First-principles data

When NaMgNdHg (space group No. 216) (-2% [001] uniaxial strain) is calculated with GGA-PBEsol (remark: not the ground state), the ρ is 6.260 g/cm3, the mean nearest-neighbour (NN) spacing is 3.233 angstrom, the distance from neodymium to the closest atom in its first coordination shell is 3.233 angstrom, the longest Nd bond length in the first coordination shell is 3.233 angstrom and the avg. transverse strain ε_T is 0.834 %.
We ran GGA-PBE on In3GaAlSb5 (space group P1) (P1 order with 47% unlike pairs) and found that its ρ is 5.150 g/cm3, its mean nearest-neighbour (NN) spacing is 2.750 angstrom, its lattice constant a is 7.935 angstrom, its lattice constant b is 9.144 angstrom and its unit-cell edge length c is 10.22 angstrom.